Simulation summary

| Compound | Space group | Case | Functional | Remark | Highest phonon wavenumber at q = 0 (without LO–TO splitting) [cm^-1] |
|---|---|---|---|---|---|
| MgZn2O3 | P3m1 | +0.75% biaxial strain in the (0001) plane | PET-MAD-S 1.6 (machine-learned potential) | without LO-TO splitting | 596 |